First-principles data

PET-MAD-S 1.6 (machine-learned potential) predicts that SnInCu [F-43m, cubic] has a speed of sound (longitudinal, polycrystalline) of 3.495 km/s, a transverse elastic wave velocity in the polycrystal of 1.718 km/s and a Debye temperature from elastic wave velocities of 207.1 K. PBEsol predicts that Mn<sub>5</sub>CrTi<sub>6</sub> [Cmmm, orthorhombic] has a speed of sound (longitudinal, polycrystalline) of 6.210 km/s, a transverse elastic wave velocity in the polycrystal of 3.087 km/s and a Debye temperature from elastic wave velocities of 440.1 K. PBEsol gives CdFe<sub>2</sub>Ti [P4/mmm, tetragonal] (remark: doubtful) a speed of sound (longitudinal, polycrystalline) of 5.173 km/s, a transverse elastic wave velocity in the polycrystal of 2.823 km/s and a Debye temperature from elastic wave velocities of 390.2 K. PBEsol predicts that TiFeNi2 [I4/mmm] has a speed of sound (longitudinal, polycrystalline) of 6.413 km/s, a transverse elastic wave velocity in the polycrystal of 3.464 km/s and a Debye temperature from elastic wave velocities of 509.9 K. EAM (force field) gives AgNi<sub>7</sub> [Fm-3m, cubic] a speed of sound (longitudinal, polycrystalline) of 5.014 km/s, a transverse elastic wave velocity in the polycrystal of 2.650 km/s and a Debye temperature from elastic wave velocities of 387.1 K. r2SCAN gives Lu4P3Bi [Pm-3m] a speed of sound (longitudinal, polycrystalline) of 4.226 km/s, a transverse elastic wave velocity in the polycrystal of 2.567 km/s and a Debye temperature from elastic wave velocities of 295.3 K. PET-OMAD-S (machine-learned potential) gives W<sub>3</sub>Ge [Pm-3n, cubic] a speed of sound (longitudinal, polycrystalline) of 4.872 km/s, a transverse elastic wave velocity in the polycrystal of 2.570 km/s and a Debye temperature from elastic wave velocities of 345.7 K. PET-OMat-S (machine-learned potential) predicts that Ni<sub>4</sub>FeY [F-43m, cubic] has a speed of sound (longitudinal, polycrystalline) of 5.019 km/s, a transverse elastic wave velocity in the polycrystal of 2.402 km/s and a Debye temperature from elastic wave velocities of 337.4 K. SevenNet-l3i5 (machine-learned potential) gives CoUBa<sub>2</sub>S<sub>6</sub> [Fm-3m, cubic] a speed of sound (longitudinal, polycrystalline) of 4.278 km/s, a transverse elastic wave velocity in the polycrystal of 2.262 km/s and a Debye temperature from elastic wave velocities of 263.6 K. r2SCAN predicts that Mn<sub>2</sub>FeSi<sub>2</sub> [Immm, orthorhombic] has a speed of sound (longitudinal, polycrystalline) of 6.463 km/s, a transverse elastic wave velocity in the polycrystal of 3.692 km/s and a Debye temperature from elastic wave velocities of 524.8 K. PET-OMat-S (machine-learned potential) predicts that ZnCd3Te4 [Pm-3m] has a speed of sound (longitudinal, polycrystalline) of 3.311 km/s, a transverse elastic wave velocity in the polycrystal of 1.791 km/s and a Debye temperature from elastic wave velocities of 196.4 K. MACE-MPA-0 (machine-learned potential) gives double perovskite barium manganese tungstate (remark: not the ground state) a speed of sound (longitudinal, polycrystalline) of 5.374 km/s, a transverse elastic wave velocity in the polycrystal of 2.805 km/s and a Debye temperature from elastic wave velocities of 382.0 K. EAM (force field) predicts that W2MoNi [Fm-3m] has a speed of sound (longitudinal, polycrystalline) of 5.376 km/s, a transverse elastic wave velocity in the polycrystal of 2.795 km/s and a Debye temperature from elastic wave velocities of 377.8 K. r2SCAN gives Fe2Co5Ni [I4/mmm] a speed of sound (longitudinal, polycrystalline) of 5.991 km/s, a transverse elastic wave velocity in the polycrystal of 3.083 km/s and a Debye temperature from elastic wave velocities of 462.2 K. PET-OMat-S (machine-learned potential) gives B2 TiCu [Pm-3m, cubic] a speed of sound (longitudinal, polycrystalline) of 5.206 km/s, a transverse elastic wave velocity in the polycrystal of 2.406 km/s and a Debye temperature from elastic wave velocities of 330.6 K. As measured, Cu0.5Ti0.5 (alloy, amorphous) has a Debye temperature of 326 K (calorimetric, melt-spun ribbon, from low-temperature T^3 term, pulse calorimetry). PET-OMat-S (machine-learned potential) predicts that CeCs<sub>2</sub>I<sub>6</sub> [Fm-3m, cubic] has a speed of sound (longitudinal, polycrystalline) of 1.633 km/s, a transverse elastic wave velocity in the polycrystal of 0.927 km/s and a Debye temperature from elastic wave velocities of 82.94 K. MACE-MPA-0 (machine-learned potential) gives Ni<sub>3</sub>ZnS<sub>4</sub> [P-43m, cubic] a speed of sound (longitudinal, polycrystalline) of 3.606 km/s, a transverse elastic wave velocity in the polycrystal of 1.782 km/s and a Debye temperature from elastic wave velocities of 229.2 K. SevenNet-l3i5 (machine-learned potential) predicts that NaAg3HfTe4 [P-43m] has a speed of sound (longitudinal, polycrystalline) of 2.560 km/s, a transverse elastic wave velocity in the polycrystal of 1.134 km/s and a Debye temperature from elastic wave velocities of 118.5 K. PET-OMat-S (machine-learned potential) gives NiAgAs [F-43m] a speed of sound (longitudinal, polycrystalline) of 3.838 km/s, a transverse elastic wave velocity in the polycrystal of 0.987 km/s and a Debye temperature from elastic wave velocities of 131.1 K. PET-MAD-S 1.6 (machine-learned potential) gives MgPo [F-43m, cubic] a speed of sound (longitudinal, polycrystalline) of 2.951 km/s, a transverse elastic wave velocity in the polycrystal of 1.465 km/s and a Debye temperature from elastic wave velocities of 147.4 K. LDA predicts that CdPt<sub>5</sub>Co<sub>4</sub> [P4/mmm, tetragonal] has a speed of sound (longitudinal, polycrystalline) of 4.875 km/s, a transverse elastic wave velocity in the polycrystal of 2.532 km/s and a Debye temperature from elastic wave velocities of 356.1 K. r2SCAN gives SnTe<sub>2</sub> [Pa-3, cubic] a speed of sound (longitudinal, polycrystalline) of 2.578 km/s, a transverse elastic wave velocity in the polycrystal of 0.848 km/s and a Debye temperature from elastic wave velocities of 86.56 K. rev-vdW-DF2 gives CaLi<sub>2</sub>Ge [Fm-3m, cubic] a speed of sound (longitudinal, polycrystalline) of 5.129 km/s, a transverse elastic wave velocity in the polycrystal of 3.135 km/s and a Debye temperature from elastic wave velocities of 395.5 K. SevenNet-l3i5 (machine-learned potential) predicts that Cu<sub>4</sub>CoTa [F-43m, cubic] has a speed of sound (longitudinal, polycrystalline) of 5.276 km/s, a transverse elastic wave velocity in the polycrystal of 2.080 km/s and a Debye temperature from elastic wave velocities of 302.2 K. PBEsol gives IrAsTe [Pca2<sub>1</sub>, orthorhombic] a speed of sound (longitudinal, polycrystalline) of 5.068 km/s, a transverse elastic wave velocity in the polycrystal of 2.944 km/s and a Debye temperature from elastic wave velocities of 360.8 K. SevenNet-l3i5 (machine-learned potential) predicts that SnO<sub>2</sub> [Fd-3m, cubic] has a speed of sound (longitudinal, polycrystalline) of 5.175 km/s, a transverse elastic wave velocity in the polycrystal of 2.962 km/s and a Debye temperature from elastic wave velocities of 393.8 K. In experiments on SnO2 (P42/mnm), the Debye temperature is 570 K. In experiments on SnO2 (cassiterite, P42/mnm), the transverse speed of sound is 3.4 km/s. In experiments on SnO2 (rutile, P42/mnm), the longitudinal speed of sound is 7.062 km/s (298 K, Hill average from single-crystal constants, ultrasonic pulse). AM05 gives ZrK<sub>2</sub>PoO<sub>6</sub> [Fm-3m, cubic] a speed of sound (longitudinal, polycrystalline) of 6.569 km/s, a transverse elastic wave velocity in the polycrystal of 4.089 km/s and a Debye temperature from elastic wave velocities of 552.3 K. SevenNet-0 (machine-learned potential) predicts that Nb<sub>3</sub>Ba<sub>4</sub>LiO<sub>12</sub> [Im-3m, cubic] has a speed of sound (longitudinal, polycrystalline) of 6.081 km/s, a transverse elastic wave velocity in the polycrystal of 3.493 km/s and a Debye temperature from elastic wave velocities of 473.4 K. HSE06 gives FeTi<sub>7</sub>N<sub>2</sub> [Fm-3m, cubic] (remark: not the ground state; doubtful) a speed of sound (longitudinal, polycrystalline) of 7.272 km/s, a transverse elastic wave velocity in the polycrystal of 3.709 km/s and a Debye temperature from elastic wave velocities of 514.2 K. PET-OMat-S (machine-learned potential) predicts that TaIrCoZn [F-43m] has a speed of sound (longitudinal, polycrystalline) of 4.599 km/s, a transverse elastic wave velocity in the polycrystal of 2.184 km/s and a Debye temperature from elastic wave velocities of 301.2 K. PET-OMat-S (machine-learned potential) predicts that SnNiCo [F-43m, cubic] (remark: not the ground state) has a speed of sound (longitudinal, polycrystalline) of 4.298 km/s, a transverse elastic wave velocity in the polycrystal of 1.733 km/s and a Debye temperature from elastic wave velocities of 231.9 K. SevenNet-l3i5 (machine-learned potential) gives MoTaNb<sub>2</sub> [Fm-3m, cubic] (keeping the Nb<sub>2</sub>WMo lattice) a speed of sound (longitudinal, polycrystalline) of 4.906 km/s, a transverse elastic wave velocity in the polycrystal of 1.625 km/s and a Debye temperature from elastic wave velocities of 213.6 K.